DFT results

compound  space group  case  theory  remark  substitutional energy [eV]
cubic Laves phase ytterbium dialuminide  -  Si substitutional on Al, 1 in 16  BEEF-vdW  doubtful: it includes the strain energy of another functional's geometry  -0.08
GdCo9Si2  I4_1/amd  Ni substitutional on Co (12-fold site), 1 in 18  PET-OMat-S (machine-learned potential)  -  -0.23
laitakarite (Bi4Se3)  -  In substitutional on Bi (6-fold site), 1 in 16  LDA  -  -0.23
AlB2-type scandium diboride  -  K substitutional on Sc, 1 in 8  GGA-PBEsol  -  7.27
MgHg3Se4  I-42m  Ga substituting for Hg (site 1 of 2), 1 in 12  AM05  -  -0.18
InAl2  P-3m1  Cd substituting for Al, 1 in 18  AM05  doubtful: it includes the strain energy of another functional's geometry  -0.02
WMoSe2Te2  P-3m1  Br substitutional on Te (site 2 of 2), 1 in 16  r2SCAN+rVV10  -  -0.03
Pt3In2  P6_3/mmc  Ta substitutional on In (site 2 of 3), 1 in 16  r2SCAN+SOC  doubtful: it includes the strain energy of another functional's geometry  0.53